* NiSi2(111)/Au(111) junction: r2SCAN+rVV10 ideal work of separation 2.32 J/m^2, d_min (film–substrate) 2.35 Å, Φ(NiSi2) − Φ(Au) -0.526 eV
* 2D heterostructure ZrNBr/GaS: r2SCAN+rVV10 with HSE06 band edges conduction-band edge of ZrNBr above that of GaS -0.909 eV
* In0.4375Al0.1875Ga0.375As0.25P0.75/In0.0625Ga0.9375As0.875P0.125 on GaAs(001): HSE06+SOC conduction-band edge of In0.0625Ga0.9375As0.875P0.125 above that of In0.4375Al0.1875Ga0.375As0.25P0.75 -0.201 eV, valence-band edge of In0.4375Al0.1875Ga0.375As0.25P0.75 above that of In0.0625Ga0.9375As0.875P0.125 -0.361 eV, calculated E_g(In0.4375Al0.1875Ga0.375As0.25P0.75) 1.89 eV, calculated E_g(In0.0625Ga0.9375As0.875P0.125) 1.33 eV
* V2AlC MAX phase: r2SCAN atomic volume 11.8 A^3/atom
* Pt(001) on a MgO(001) substrate: r2SCAN+rVV10 (remark: this method failed a lab check: a work of adhesion's change between two substrates) ideal work of separation 1.08 J/m^2, work of adhesion (capped at twice the metal surface energy) 1.08 J/m^2, angle of contact 125 degrees; vs expt.: Pt on MgO: work of adhesion 1.51 J/m² ((100) face, solid metal particles, ultrahigh vacuum, GISAXS particle shape)
* tetragonal Co3 Fe2 in #139: r2SCAN atomic volume 11.3 A^3/atom
* 2D heterostructure MoSeTe/ZrSeS: r2SCAN+rVV10 with HSE06 band edges (remark: unreliable, as it has next to no gap; this method failed a lab check: barrier for holes) valence-band edge of ZrSeS above that of MoSeTe -1.10 eV
* monoclinic Ca2 F2 O2 in #12: an optimally tuned hybrid (PBE-based) offset of the lowest direct gap above the band gap, calculated with the optimally tuned hybrid 0.53 eV, tuned short-range exact-exchange admixture 39.4 %, Wannier spread Ω of the orbital used for tuning 1.82 Å²
* 1L-WSSe (Se side down) in contact with Ti(0001): r2SCAN+rVV10 with HSE06 band edges (remark: this method failed a lab check: a barrier's change between two contacts, against spectra) Schottky barrier to the conduction band 0.900 eV, Schottky barrier to the valence band 1.03 eV
* P-43m Cu3VS4(110) on R-3m RbLaO2(10-14), fit 2: r2SCAN+rVV10 with HSE06 band edges valence-band edge of Cu3VS4 above that of RbLaO2 0.616 eV, conduction-band edge of Cu3VS4 above that of RbLaO2 -2.13 eV
* 2D heterostructure MoSTe/MoS2: r2SCAN+rVV10 with HSE06 band edges conduction-band edge of MoSTe above that of MoS2 0.806 eV
* YNi2(110)/Ti3AlC(100) junction, lattice match 4: r2SCAN+rVV10 ideal work of separation 3.59 J/m^2, d_min (film–substrate) 1.95 Å, Φ(YNi2) − Φ(Ti3AlC) -0.304 eV
* TiO2(100) [P4_2/mnm] on ZrSiO4(110), lattice match 2: r2SCAN+rVV10 with HSE06 band edges valence-band edge of TiO2 above that of ZrSiO4 0.600 eV, conduction-band edge of TiO2 above that of ZrSiO4 -2.52 eV
* InSb(111)A contacted by Zr2Ni(110): r2SCAN+rVV10 with HSE06 band edges (remark: this method failed a lab check: a barrier's change between two metals on one substrate) Schottky barrier to the valence band 0.135 eV
* P63/mmc MoTe2(0001) on I4/mcm KN3(100): r2SCAN+rVV10 ideal work of separation 0.261 J/m^2, d_min (film–substrate) 3.49 Å, interfacial dipole 0.00266 eV
* P4/nmm BiOI(001) on R-3m Cs2O(10-14): r2SCAN+rVV10 with HSE06 band edges valence-band edge of BiOI above that of Cs2O -1.74 eV, conduction-band edge of BiOI above that of Cs2O -2.00 eV
* 2D heterostructure CdPSe3/GaS: r2SCAN+rVV10 with HSE06 band edges (remark: this method failed a lab check: barrier for holes) valence-band edge of GaS above that of CdPSe3 -0.598 eV
* orthorhombic Pu1 Se5 Y4 in #71: r2SCAN atomic volume 24.2 A^3/atom
* ZnIn2Se4(001) on PbZrO3(001), lattice match 2: r2SCAN+rVV10 with HSE06 band edges valence-band edge of ZnIn2Se4 above that of PbZrO3 1.07 eV, conduction-band edge of ZnIn2Se4 above that of PbZrO3 -0.646 eV
* Im-3m Cr(111) on R-3m Bi2Te2S(0001): r2SCAN+rVV10 (remark: this method failed a lab check: work of separation) ideal work of separation 1.77 J/m^2
* Sr3SiO(010)/Sr2Si(100) junction: r2SCAN+rVV10 ideal work of separation 1.13 J/m^2, d_min (film–substrate) 2.29 Å, interfacial dipole 0.291 eV
* Ti2GeC MAX phase in #194, (10-10) face: r2SCAN surface energy per unit area 1.83 J/m^2
* tetragonal N1 Ta2 Zr1 in #129: r2SCAN atomic volume 15.4 A^3/atom
* 2D heterostructure ScOBr/SiH: r2SCAN+rVV10 interlayer binding energy per unit area 6.89 meV/Å², interlayer separation 2.74 Å, interfacial dipole -0.0355 eV
* WSSe on MgAl2Se4: r2SCAN+rVV10 with HSE06 band edges conduction-band edge of WSSe above that of MgAl2Se4 -0.0337 eV
* Ag(111)/BaTi2O5(001) junction: r2SCAN+rVV10 d_min (film–substrate) 2.63 Å, interfacial dipole 1.81 eV
* Pnma Ni2Si(101) on P-3m1 CaCd2P2(0001): r2SCAN+rVV10 with HSE06 band edges (remark: this method failed a lab check: a barrier's change between two metals on one substrate) Schottky barrier to the conduction band 0.871 eV, Schottky barrier to the valence band 0.748 eV
* Bi2Al4O9(010) on La2Si2O7(011): r2SCAN+rVV10 with HSE06 band edges valence-band edge of Bi2Al4O9 above that of La2Si2O7 0.0789 eV, conduction-band edge of Bi2Al4O9 above that of La2Si2O7 -3.01 eV
* RuB2(100)/Au(110) junction, lattice match 3: r2SCAN+rVV10 ideal work of separation 2.63 J/m^2, d_min (film–substrate) 2.12 Å, Φ(RuB2) − Φ(Au) 0.0931 eV
* InGaZnO4(11-20) on LaAsTe(001): r2SCAN+rVV10 with HSE06 band edges valence-band edge of InGaZnO4 above that of LaAsTe -2.96 eV, conduction-band edge of InGaZnO4 above that of LaAsTe -0.428 eV
* CdRu on amorphous HfO2: r2SCAN (remark: a learned potential made the glass; this method failed a lab check: effective work function on HfO₂) WF_eff 3.74 eV
* hexagonal C(0001)/SrN2O6(111) junction: r2SCAN+rVV10 d_min (film–substrate) 3.07 Å, interfacial dipole -0.360 eV